compound; symmetry; case; functional; result
C4H9Cl2F3O3PSeSb; P21/c; lattice parameters set to C4H9Cl2F3O3PSSb values; MS-PBEl; calculated VBM–CBM gap 3.57 eV
Rh3Cu2Ag2; Amm2; -; PET-OMat-S (machine-learned potential); "polycrystalline shear wave velocity 2.368 km/s; Debye temperature ΘD from the average sound velocity 323.4 K"
Ti-Ga compound TiGa2; Cmmm; uniaxial [010] strain of +2.4%, laterally clamped; WC; DOS near EF (about ±0.2 eV) 0.445 states/eV per atom
Ge2H2Cl4; P21/c; -; r2SCAN+rVV10; electron band mass 1.91 mₑ